DFT results

With PBEsol ΔSCF on r2SCAN+rVV10 geometries, we obtain for an F atom (bonded to Si of the surface) of reacted ClF3 (split into ClF (with no bond to the surface), CH3F (with CH3 from the slab, with no bond to the surface) and F (on Si)) on a-SiO2 with CH3 bonded to surface Si at 4.1 groups/nm² (adsorbed at an areal density of 0.69/nm²) (remark: not checked against measurements; one small patch, and a learned potential made the glass; other products may be lower) a F 1s chemical shift referenced to gas-phase ClF3, mean of 3 F bonded to Cl of -0.96 eV.

With r2SCAN ΔSCF on r2SCAN+rVV10 geometries, we obtain for an F atom (bonded to Zr of the surface) of reacted hexafluorobutadiene (split into C4F4 (on O and Zr) and 2 × F (on Zr)) on bare monoclinic ZrO2(-111) (coverage 0.75 per nm²) (remark: not checked against measurements; other products may be lower) a core-level F 1s binding-energy shift relative to F bonded to C in gaseous C4F6, F-C 1.31 Å of -6.00 eV, an initial-state part of the F 1s shift (relative to F bonded to C in gaseous C4F6, F-C 1.31 Å) of -3.90 eV and a final-state (screening) part of the F 1s shift (relative to F bonded to C in gaseous C4F6, F-C 1.31 Å) of -2.10 eV.

Calculations on an F atom (bonded to C; one of 2 alike) of intact adsorbed CHF3 on F-terminated amorphous HfO2 (6.7 F nm⁻²) (adsorbed at an areal density of 0.84/nm²) with HSE06 ΔSCF on r2SCAN+rVV10 geometries (remark: not checked against measurements; one small patch, and a learned potential made the glass; the surface is metastable, as it has a lower form) yield a F 1s core-level shift (CLS) from the line of F bound to C in gas-phase CHF3 of -0.04 eV.

With r2SCAN ΔSCF on r2SCAN+rVV10 geometries, we obtain for an F atom (bonded to W, and to Ga of the surface; F-W 2.07 Å, F-surface Ga 1.98 Å) of intact adsorbed WF6 on bare GaN(10-10) (coverage 1.01 per nm²) (remark: not checked against measurements; partly dissociated, with a bond stretched by over 18%) a F 1s core-level shift (CLS) from the line of F bound to W in gas-phase WF6 of -2.87 eV, an initial-state contribution to the fluorine 1s chemical shift from fluorine bonded to tungsten in WF6 vapour of -1.23 eV and a final-state contribution to the F 1s core-level shift relative to F bonded to W in gas-phase WF6 of -1.64 eV.

Calculations on an F atom (in C5H2F6O2; bonded to C; one of 6 alike) of reacted hexafluoroacetylacetone (enol) (inserted into a surface Si-Si bond) on (2×1)-reconstructed Si(100) surface with one Si–OH and one Si–H per dimer, all Si–OH on the same side of the row (adsorbed at an areal density of 0.85/nm²) with HSE06 ΔSCF on r2SCAN+rVV10 geometries (remark: not checked against measurements; the surface is metastable, as it has a lower form; other products may be lower) yield a F 1s chemical shift relative to F bonded to C in gas-phase Hhfac, mean over 6 alike atoms of -2.30 eV.

With RPBE ΔSCF on r2SCAN+rVV10 geometries, we obtain for an F atom (bonded to C; one of 3 alike) of intact adsorbed CF3 on Ru(0001), with a quarter layer of O in hcp hollows (2×2) (coverage 0.99 per nm²) (remark: not checked against measurements) a BE(F 1s) + Φ(adsorbate-free surface) − BE(F 1s, F bonded to H in HF gas) of -3.74 eV.

With PBEsol ΔSCF on r2SCAN+rVV10 geometries, we obtain for an F atom (in F5Mo; bonded to Mo; F-Mo 1.83 Å) of reacted MoF6 (split into F5MoO (with O from the slab, on Zn) and F (on Zn)) on wurtzite (B4) ZnO with a bare (10-10) surface (adsorbed at an areal density of 0.75/nm²) (remark: not checked against measurements; other products may be lower; less sure, as electrons probably drifted into a level that the hole pulls down) a F 1s core-level shift (CLS) from the line of F bound to Mo in gas-phase MoF6 of -2.20 eV.

Calculations on an F atom (bonded to Ti of the surface; one of 2 alike) of reacted XeF2 (split into Xe (with no bond to the surface) and 2 × F (on Ti)) on (111) face of TiN with NH filling all positions of the missing next nitrogen layer (adsorbed at an areal density of 1.08/nm²) with RPBE ΔSCF on r2SCAN+rVV10 geometries (remark: not checked against measurements; an idealized termination; other products may be lower) yield a BE(F 1s) + Φ(adsorbate-free surface) − BE(F 1s, F bonded to Xe in XeF2 gas) of -5.09 eV.

Calculations on an F atom (in F5W; bonded to W; accepting an H bond from O; one of 5 alike) of the adsorbed product of the step O-H* + WF6 → O-WF5* + HF on Si0.5Ge0.5(100), with OH on each dimer's Si and H on its Ge, on alternate sides of the row (coverage 0.82 per nm²) with PBEsol ΔSCF on r2SCAN+rVV10 geometries (remark: not checked against measurements; one random arrangement of the alloy; the product may have lower forms; less sure, as electrons probably drifted into a level that the hole pulls down) yield a F 1s core-level shift (CLS) from the line of F bound to W in gas-phase WF6 of -3.55 eV.

Calculations on an F atom (in F4Mo; bonded to Mo; F-Mo 1.83 Å; one of 2 alike) of reacted MoF6 (split into F3Mo (on N) and 3 × F (on Si)) on bare (0001) face of beta-Si3N4 (adsorbed at an areal density of 0.67/nm²) with PBEsol ΔSCF on r2SCAN+rVV10 geometries (remark: not checked against measurements; the surface is metastable, as it has a lower form; other products may be lower; less sure, as electrons probably drifted into a level that the hole pulls down) yield a F 1s core-level shift (CLS) from the line of F bound to Mo in gas-phase MoF6 of -1.97 eV.

With HSE06 ΔSCF on r2SCAN+rVV10 geometries, we obtain for an F atom (bonded to Ga and In of the surface) of reacted ClF3 (split into Cl (on As and In), F (on Ga), F (on In) and F (on Ga and In)) on pristine In0.5Ga0.5As (110) facet (adsorbed at an areal density of 0.69/nm²) (remark: not checked against measurements; the alloy is an ordered stand-in; other products may be lower) a F 1s chemical shift referenced to gas-phase ClF3, mean of 3 F bonded to Cl of -4.29 eV.

With PBEsol ΔSCF on r2SCAN+rVV10 geometries, we obtain for an F atom (bonded to Ge of the surface; accepting an H bond from O) of reacted XeF2 (split into Xe (with no bond to the surface) and 2 × F (on Ge)) on Ge(100)-(2×1), with one OH and one H on each dimer, and every OH on the same side of the row (coverage 0.78 per nm²) (remark: not checked against measurements; other products may be lower) a F 1s core-level shift (CLS) from the line of F bound to Xe in gas-phase XeF2 of -2.51 eV.

With r2SCAN ΔSCF on r2SCAN+rVV10 geometries, we obtain for an F atom (in F3S; bonded to S; F-S 1.56 Å; one of 2 alike) of reacted SF4 (split into F3S (on O) and F (on Al)) on Al2O3(0001) (α phase, clean surface) (adsorbed at an areal density of 0.73/nm²) (remark: not checked against measurements; other products may be lower; less sure, as electrons probably drifted into a level that the hole pulls down) a F 1s chemical shift referenced to gas-phase SF4, mean of 4 F bonded to S of -0.89 eV and a final-state (screening) contribution to the F 1s binding-energy shift relative to F bonded to S in gaseous SF4, averaged over 4 such atoms of -1.43 eV.

Calculations on a F-on-O substitution next to a Ge-on-La substitution in hexagonal La2O3 (No. 164) (charge +2, on the O site with 6 La at 2.73 Å, atom: F with 5 La at 2.54 to 2.88 Å and 6 O at 2.94 to 3.22 Å, part of the defect) with PBEsol ΔSCF on r2SCAN geometries (remark: such values missed their lab check, which had only other elements) yield a F 1s XPS chemical shift vs. F on the O site (q = +1) of -0.25 eV.

Calculations on F on O's site next to interstitial H in α-quartz GeO2 (P3121) (charge 0, atom: F with 1 Ge at 1.75 Å, part of the defect) with PBEsol ΔSCF on r2SCAN geometries (remark: such values missed their lab check, which had only other elements) yield a F 1s XPS chemical shift vs. F on the O site (q = +1) of -2.69 eV.

With PBEsol ΔSCF on r2SCAN+rVV10 geometries, we obtain for an F atom (bonded to W) of intact adsorbed WF6 on bare Co(0001) surface (adsorbed at an areal density of 1.19/nm²) (remark: not checked against measurements; partly dissociated, with a bond stretched by over 18%) a BE(F 1s) + Φ(adsorbate-free surface) − BE(F 1s, F bonded to W in WF6 gas) of -4.38 eV.